## diffusion of the interstitial O along the (103)[010] symmetric tilt grain boundary in C11b WSi2
PBEsol results
remark: not checked against measurements
energy of the defect at the boundary minus that of the same defect in bulk WSi2: -1.29 eV